Calculated properties

[HSE06] HfTiO4 in P2/c, (010) surface, 11.2 Å film: E_vac − E_CBM = 3.90 eV
[PBEsol] W3MoSi8 in Pmmm, neutral W vacancy (site 2 of 2), 24-atom cell (remark: doubtful: the average over energy may be far from the value at the Fermi level itself, and can even change the other way): average DOS within approximately ±0.4 eV of the Fermi level = 0.156 states/eV per atom